Computed values

With r2SCAN, we obtain for an interstitial Sb in PSG, P/Si = 0.125 (charge -1 e, most stable site in each amorphous cell, cell-averaged) (remark: the glass is a bond-switching model) a Bader charge of Sb of 0.96 e and a net spin moment of 0.0 μB.
With PBEsol ΔSCF on r²SCAN+rVV10 geometries, we obtain for a C atom (in C3H9Si; bonded to 3 H and Si; one of 3 alike) of reacted SiHMe3 (split into C3H9Si (on O) and H (on Zn)) on hydroxylated (0001) slab of wurtzite ZnO (bridging OH: 5.6 nm⁻²) (adsorbed at a surface density of 0.92 × 10¹⁴ per cm²) (remark: not checked against measurements; the slab has an unscreened polarization field; other products may be lower) a core-level C 1s binding-energy shift (relative to C bonded to 3 H and Si in gaseous SiHMe3) of -2.64 eV.